Simulation summary

formula  system  method  working capacity ΔN [mmol/g]
AlPO4 with the CAN topology at 365 K and 2 bar  10% CF4 in N2, emptied to 0.02 bar  VASP (rev-vdW-DF2)  0.203
GME-type SiO2 at 250 K and 1 bar  10% CF4 in N2, emptied to 0.02 bar  Ours   (PBE-D4)  0.312